Cl on Pt's site in PtAl2 (space group Fm-3m) was studied in PBEsol + defect scattering theory (remark: not checked against measurements), where its dilute-limit defect resistivity per at.% equals 14.0 μΩ cm per at.%.
Nickel-site manganese (Mn_Ni) in orthorhombic NiSi (nickel monosilicide) (space group Pnma) was studied in r²SCAN + defect scattering theory (remark: not checked against measurements; the functionals differ widely), where its average residual resistivity per at.% over crystal directions, dilute limit equals 12.5 μΩ cm per at.%, its Δρ0,a/c in the dilute limit equals 11.0 μΩ cm per at.%, its Δρ0,b/c in the dilute limit equals 10.9 μΩ cm per at.% and its Δρ0,c per at.% in the dilute limit equals 15.7 μΩ cm per at.%.